DFT results

* (110)-oriented AlRu2Sc3 surface (space group P4/mmm), t_film = 9.1 Å: DFT (PBEsol) workfunction 4.0 eV